Computed values

When holes in SrZr(BO3)2 (R-3) is calculated with r2SCAN + spin-orbit coupling, the 900 K Seebeck coefficient when doped to 1e+18 carriers per cubic centimeter is 830 μV/K, the 900 K Seebeck coefficient when doped to 1e+19 carriers per cubic centimeter is 632 μV/K, the 900 K Seebeck coefficient when doped to 1e+20 carriers per cubic centimeter is 433 μV/K and the 900 K Seebeck coefficient when doped to 1e+21 carriers per cubic centimeter is 236 μV/K.

When n-type conduction in cadmoselite (cadmium selenide) is calculated with HSE06 + spin-orbit coupling, the 900 K Seebeck coefficient when doped to 1e+18 carriers per cubic centimeter is -366 μV/K, the 900 K Seebeck coefficient when doped to 1e+19 carriers per cubic centimeter is -182 μV/K and the 900 K Seebeck coefficient when doped to 1e+20 carriers per cubic centimeter is -61 μV/K.